DFT results

## Cl/diamond(100), coverage 11.9 Cl nm⁻², adsorbed on the clean 2×1 reconstruction with symmetric dimers, 1.01 nm² supercell
r2SCAN+rVV10 results
remark: from a provisional projection; r2SCAN+rVV10's magnetism here may be an artefact
initial-state average ICOHP of the back bonds to C left unbroken, for surface C that gains 1 added Cl neighbors: -12.84 eV
avg. ICOHP (C–C back bonds, intact), after modification, surface C bound to 1 added Cl: -9.99 eV

## alpha-alumina, Fe_{i}, total spin moment of 2 μB in the +2 charge state and 3 μB in the +1 charge state, with a metastable structure in the +2 charge state
HSE06 results
remark: a lower electronic state was found; such values missed their lab check
emission FWHM at 0 K for electron capture in charge state +2: 0.85 eV
emission linewidth at 0 K for hole capture by the +1 charge state: 0.80 eV